| compound | symmetry | system | functional | remark | result |
|---|---|---|---|---|---|
| pristine TiN(100) | - | Ti atom (bonded to 4 Cl, and to N of the surface) of intact adsorbed TiCl4, adsorbate coverage of 0.86 per nm² | RPBE ΔSCF on r2SCAN+rVV10 geometries | its lab check passed, but had no case like this; less sure for a transition metal in a compound | Ti 2p3/2 BE shift from the substrate signal 0.07 eV |
| a-Ta2O5 slab with 4.7 surface OH per nm² | - | reaction O-H* + HfCp(NMe2)3 → O-Hf(C5H5)(NMe2)2* + HNMe2 (HfCp(NMe2)3 = (cyclopentadienyl)tris(dimethylamido)hafnium), simulation cell cross-section 1.27 nm² | r2SCAN+rVV10 | one patch of a glass that a learned potential made; the slab has a lower form | newly formed Hf-O bond length in the product 2.02 Å |
| (2×2)-O/Ru(0001) with 1/4 ML of O at hcp sites | - | reaction Ru(tmm)(CO)3 → Ru(tmm)(CO)2* + CO* (Ru(tmm)(CO)3 = tricarbonyl(trimethylenemethane)ruthenium), supercell area 1.01 nm², p_gas = 10 Pa | transition-state theory on rev-vdW-DF2//r2SCAN+rVV10 | this method missed its lab check on sticking probabilities; the product can fall back, so it assumes a further step that takes 1 s | log10(net TOF / s⁻¹) at 150 °C, without competing reactions 1.7; log10(net TOF / s⁻¹) at 250 °C, without competing reactions 1.6; log10(net TOF / s⁻¹) at 350 °C, without competing reactions 1.4; log10(net TOF / s⁻¹) at 450 °C, without competing reactions 1.4 |
| scission of a ring bond in cyclo[CCHCHCHCH]*, yielding CHCHCHCHC*, on Co(0001) | - | - | rev-vdW-DF2 | - | d(C–C) at the saddle point for the bond being cleaved 1.86 Å; magnitude of the imaginary vibrational wavenumber at the saddle point, slab kept rigid 365 cm^-1; net adsorbate charge at the transition state from Bader analysis -0.85 e; ZPE correction to the forward barrier -0.04 eV |
| a-InGaZnO (In:Ga:Zn = 3:1:1) | - | O atom (bonded to 3 In and 1 Zn; 2.80 Å from the defect) at an O vacancy holding two H (charge +2; as one H on metal and a hydroxyl; the missing O was bonded to 3 In; nearest metals In at 1.8 Å, In at 2.5 Å, In at 2.7 Å, Zn at 3.3 Å and In at 3.5 Å) | DFT-r2SCAN | such values missed their lab check; a learned potential made the glass | ¹⁷O quadrupole coupling C_Q (eQV_zz/h) 2.47 MHz; η_Q 0.76 |
| polar orthorhombic (Pca21) Hf0.5Zr0.5O2 with Y on 6.25% of the cation sites and compensating vacancies on 1.56% of the O sites | - | film orientation (111), biaxial strain -1%, alloy model: one Hf15Zr15Y2O63 SQS, domain state: single, tensor axes: 1 = long axis, 3 = P direction from the fluorite reference | DFT-r2SCAN | not checked against measurements | stiffness matrix element C44 86 GPa; stiffness matrix element C55 82 GPa; stiffness matrix element C66 118 GPa |
| a-InGaZnO (In:Ga:Zn = 4:2:3) | - | O atom (bonded to 3 In; 2.54 Å from the defect) at an O vacancy holding two H (charge +2; as one H on metal and a hydroxyl; the missing O was bonded to 4 In; nearest metals In at 2.1 Å, In at 2.3 Å, In at 2.6 Å, In at 2.6 Å and In at 3.3 Å) | DFT-r2SCAN | such values missed their lab check; a learned potential made the glass | ¹⁷O quadrupole coupling C_Q (eQV_zz/h) 6.48 MHz; η_Q 0.60 |
| amorphous In-Ga-Zn oxide (In:Ga:Zn = 1:3:2) | - | Zn atom (bonded to 4 O; 2.70 Å from the defect) at interstitial H (charge -1; as a hydroxyl; nearest metals Ga at 2.4 Å, Ga at 2.5 Å, Zn at 2.6 Å, Zn at 2.7 Å and In at 2.8 Å) | DFT-r2SCAN | not checked against measurements; a learned potential made the glass; metals trap two of the electrons, and in HSE06 such forms are almost never as stable as charge +1; without the cell's charged background, about 0.2 eV higher per unit of positive charge; with the core hole its sign may differ | initial-state Zn 1s core-level binding energy shift relative to the Zn average in the defect-free film 0.32 eV; ΔE_B(Zn 1s, initial state) with respect to the same site in the defect-free cell 0.77 eV |
| amorphous Ga2O3 (a-Ga2O3) | - | O atom (of a hydroxyl; neighbours Ga at 1.86 Å (which has 4 O), Ga at 1.96 Å (5 O); H at 0.994 Å; 0.99 Å from the defect) at interstitial H (charge +1; as a hydroxyl; nearest metals Ga at 2.4 Å, Ga at 2.5 Å, Ga at 2.6 Å, Ga at 2.7 Å and Ga at 3.2 Å) | DFT-r2SCAN | not checked against measurements; a learned potential made the glass; without the cell's charged background, about 0.2 eV higher per unit of positive charge; with the core hole its sign may differ | initial-state O 1s core-level binding energy shift relative to the O average in the defect-free film 0.93 eV; ΔE_B(O 1s, initial state) with respect to the same site in the defect-free cell 0.96 eV |
| bare Si0.5Ge0.5(100), with buckled dimers (p(2×2)) | - | recoil ejection of Si from the surface, kick along the outward normal to the Si atom, which has 2 Si-Ge and 1 Si-Si bonds to the surface and lies 0.90 Å below the highest atom, 1.22 nm² cell at 0 K, one trajectory after a recoil of 6.718 eV | r2SCAN molecular dynamics | - | restoring force on Si at 8.03 fs 2.39 eV/Å; restoring force on Si at 16.8 fs 2.00 eV/Å; restoring force on Si at 24.73 fs 1.47 eV/Å; restoring force on Si at 35.13 fs 2.48 eV/Å; restoring force on Si at 47.83 fs 2.39 eV/Å; restoring force on Si at 65.32 fs 1.25 eV/Å |
| silicon-I | - | point defect Co_Si, spin magnetic moments of 2 and 3 μB in charge states -1 and -2, respectively | DFT-r2SCAN | one charge would lose its carrier to a band | ΔQ (-1/-2) 1.50 amu^½ Å; largest atomic displacement between the -1 and -2 charge states 0.09 Å |
| wurtzite aluminum nitride | P63mc | point defect Au_Al, 1 × 10^20 defects per cm^3, each with charge +1 and 3 unpaired electrons, no phonon scattering by free carriers | HSE06 (partly with r2SCAN force constants) + T-matrix and Boltzmann transport | the same calculation in r2SCAN missed its lab check on dopants that give free carriers; the defect's scattering is probably a little low; leaves out scattering by the defect's spin or reorientation; from a small supercell, whose images affect the defect strongly | average phonon-defect scattering rate at 2 THz due to force-constant changes only 0.40 ns⁻¹; average phonon-defect scattering rate at 3 THz due to force-constant changes only 2.5 ns⁻¹; average phonon-defect scattering rate at 4 THz due to force-constant changes only 11 ns⁻¹; average phonon-defect scattering rate at 6 THz due to force-constant changes only 190 ns⁻¹; average phonon-defect scattering rate at 8 THz due to force-constant changes only 100 ns⁻¹; average phonon-defect scattering rate at 12 THz due to force-constant changes only 99 ns⁻¹ |